DFT results

We ran BLYP on K2Li2SSe in P4mm and found that its formation energy is -1.5 eV per atom.
When RbMg₃ZnPAs₂ in Pmm2, orthorhombic is calculated with LAK (remark: doubtful: it includes the strain energy of another functional's geometry), the formation energy is -0.7 eV per atom.
When Cd₂SbI in I-42d, tetragonal is calculated with DFT-r2SCAN, the formation energy is -0.4 eV per atom.
We ran DFT-r2SCAN on La4YSi2O12 in Cm and found that its formation energy is -3.3 eV per atom.
We ran DFT-PBEsol on LuRbO₂ in R-3m, rhombohedral and found that its formation energy is -2.5 eV per atom.
We ran DFT-PBEsol on Pb₃Sn₂ZnTe₆ in C2/m, monoclinic and found that its formation energy is -0.3 eV per atom.
When TiPt₈ in I4/mmm, tetragonal is calculated with DFT-HSE06, the formation energy is -0.5 eV per atom.
When Hf₂WSe₂Te₄ in P3m1, trigonal is calculated with DFT-r2SCAN (remark: doubtful: it includes the strain energy of another functional's geometry), the formation energy is -0.8 eV per atom.
When Cd₃Sn₂ZnO₆ in C2, monoclinic is calculated with vdW-DF2 (remark: doubtful: it includes the strain energy of another functional's geometry), the formation energy is -1.2 eV per atom.
When Zr₆GaGe in P-6m2, hexagonal is calculated with DFT-PBEsol, the formation energy is -0.4 eV per atom.
When CaAgPtGe₂ in I-4m2, tetragonal is calculated with BLYP, the formation energy is -0.5 eV per atom.
We ran DFT-HSE06 on CsBaN₃O₆ in R3, rhombohedral and found that its formation energy is -1.0 eV per atom.
When HfScInAl in I4/mmm, tetragonal is calculated with vdW-DF3-opt2, the formation energy is -0.3 eV per atom.
We ran DFT-r2SCAN on Ag₃NbS₂Te₂ in Cmm2, orthorhombic and found that its formation energy is -0.5 eV per atom.
When GeSSe in P-3m1, trigonal is calculated with OFR2 (remark: doubtful: it includes the strain energy of another functional's geometry), the formation energy is -0.2 eV per atom.
We ran r2SCAN+rVV10 on CoIrGe₂ in Pmc2₁, orthorhombic and found that its formation energy is -0.2 eV per atom.
We ran DFT (LDA) on BaMgZrSe₄ in P4/nbm, tetragonal (remark: doubtful: it includes the strain energy of another functional's geometry) and found that its formation energy is -1.4 eV per atom.
When Na₂LiSb in F-43m, cubic is calculated with DFT-PBEsol, the formation energy is -0.5 eV per atom.
We ran PET-OMAD-S (machine-learned potential) on Ag₃Ge in Pm-3m, cubic and found that its formation energy is 0.1 eV per atom.
We ran MS-B86bl on CsSnGaCl₆ in P312, trigonal and found that its formation energy is -1.2 eV per atom.
When MgBiS2Br in C2/m is calculated with DFT-HSE06, the formation energy is -1.0 eV per atom.
When Pb₃S₄ in Pbam, orthorhombic is calculated with DFT (LDA) (remark: doubtful: it includes the strain energy of another functional's geometry), the formation energy is -0.4 eV per atom.
When AgAlTe₂ in P3m1, trigonal is calculated with DFT-r2SCAN, the formation energy is -0.3 eV per atom.
We ran DFT-r2SCAN on Na2TiTeO6 in Fm-3m and found that its formation energy is -2.1 eV per atom.